r²SCAN+rVV10 run on single Cu adatom on Cu(100) with a 3:1 Cu:Mg mixed surface layer (remark: the added element's arrangement is assumed) finished: shortest distance to an Cu atom at the transition state of the lowest-barrier hop = 2.22 Å, zTS − z_top(clean) for the lowest-barrier hop = 1.58 Å, q_Bader(TS), lowest-barrier hop = -0.40 e, adatom spin moment magnitude (Hirshfeld) at the lowest-barrier hopping saddle point = 0.00 μ_B